Calculated properties

Formula; System; Method; Remark; Initial-state Ga 1s binding-energy shift (relative to its element's mean in the defect-free film) [eV]; Initial-state Ga 1s binding-energy shift (relative to the same atom without the defect) [eV]
a-Ga₂O₃; "Ga atom (bonded to 4 O; 3.96 Å from the defect) at an O vacancy holding one H (charge -1; as H on metal; the missing O was bonded to 4 Ga; nearest metals Ga at 1.2 Å, Ga at 1.5 Å, Ga at 3.2 Å, Ga at 3.4 Å and Ga at 3.4 Å)"; r2SCAN meta-GGA; "not checked against measurements; a learned potential made the glass; metals trap two of the electrons, and in HSE06 such forms are almost never as stable as charge +1; without the cell's charged background, about 0.2 eV higher per unit of positive charge; with the core hole its sign may differ"; 0.10; -0.07
amorphous InGaZnO4 of low density (5.53 g/cm³); "Ga atom (bonded to 4 O; 3.01 Å from the defect) at interstitial H (charge -1; as a hydroxyl; nearest metals Zn at 2.5 Å, Ga at 2.6 Å, In at 2.7 Å, Zn at 2.8 Å and Ga at 3.0 Å)"; r2SCAN meta-GGA; "not checked against measurements; a learned potential made the glass; the structure isn't a minimum in HSE06; metals trap two of the electrons, and in HSE06 such forms are almost never as stable as charge +1; includes a lasting rearrangement of the glass; without the cell's charged background, about 0.2 eV higher per unit of positive charge; with the core hole its sign may differ"; 0.53; 0.21
amorphous In-Ga-O with In:Ga = 1:2; "Ga atom (bonded to 4 O; 3.19 Å from the defect) at interstitial H (charge -1; as a hydroxyl; nearest metals Ga at 2.5 Å, In at 2.6 Å, Ga at 2.6 Å, In at 2.8 Å and Ga at 2.9 Å)"; r2SCAN meta-GGA; "not checked against measurements; a learned potential made the glass; metals trap two of the electrons, and in HSE06 such forms are almost never as stable as charge +1; includes a lasting rearrangement of the glass; without the cell's charged background, about 0.2 eV higher per unit of positive charge; with the core hole its sign may differ"; 0.28; 0.17
amorphous In-Ga-Zn-O (In:Ga:Zn = 2:1:3); "Ga atom (bonded to 4 O; 3.77 Å from the defect) at interstitial H (charge -1; as H on metal; nearest metals Zn at 1.7 Å, In at 2.0 Å, Zn at 3.0 Å, In at 3.0 Å and Zn at 3.5 Å)"; r2SCAN meta-GGA; "not checked against measurements; a learned potential made the glass; usually not the lowest form at this charge; without the cell's charged background, about 0.2 eV higher per unit of positive charge; with the core hole its sign may differ"; 0.09; -0.06
amorphous In-Ga-Zn-O (In:Ga:Zn = 1:2:1); "Ga atom (with a share of the trapped electrons; neighbours O at 1.89, 1.94, 1.95 and 2.07 Å; nearest metal In at 2.75 Å; 1.75 Å from the defect) at an O vacancy (charge 0; the missing O was bonded to 1 In and 2 Ga; nearest metals In at 1.6 Å, Ga at 1.7 Å, Ga at 2.1 Å, Ga at 3.5 Å and Ga at 3.7 Å)"; r2SCAN meta-GGA; "not checked against measurements; a learned potential made the glass; with the core hole its sign may differ"; 0.14; 0.20
amorphous In-Ga-Zn-O (In:Ga:Zn = 2:1:1); "Ga atom (bonded to 4 O; 3.49 Å from the defect) at an O vacancy holding two H (charge +2; as one H on metal and a hydroxyl; the missing O was bonded to 2 Ga and 1 Zn; nearest metals Ga at 1.8 Å, Ga at 1.9 Å, Zn at 2.1 Å, Ga at 2.5 Å and Ga at 3.7 Å)"; r2SCAN meta-GGA; "not checked against measurements; a learned potential made the glass; without the cell's charged background, about 0.2 eV higher per unit of positive charge; with the core hole its sign may differ"; 0.03; 0.14
amorphous Ga-Zn-O with Ga:Zn = 5:1; "Ga atom (bonded to 5 O and 1 H; to 4 O without the defect; 1.70 Å from the defect) at an O vacancy holding one H (charge -1; as H on metal; the missing O was bonded to 3 Ga; nearest metals Ga at 1.3 Å, Ga at 2.0 Å, Ga at 2.4 Å, Ga at 3.0 Å and Ga at 3.5 Å)"; r2SCAN meta-GGA; "not checked against measurements; a learned potential made the glass; metals trap two of the electrons, and in HSE06 such forms are almost never as stable as charge +1; without the cell's charged background, about 0.2 eV higher per unit of positive charge; with the core hole its sign may differ"; -0.27; -0.40
amorphous In-Ga-Zn-O (In:Ga:Zn = 3:1:2); "Ga atom (with a share of the trapped electrons; neighbours O at 1.88, 1.88 and 1.94 Å; nearest metal In at 2.84 Å; 1.5 Å from the defect) at an O vacancy (charge 0; the missing O was bonded to 2 In and 1 Ga; nearest metals Ga at 1.5 Å, In at 1.8 Å, In at 2.5 Å, Ga at 3.4 Å and Zn at 3.5 Å)"; r2SCAN meta-GGA; "not checked against measurements; a learned potential made the glass; with the core hole its sign may differ"; 0.44; 0.36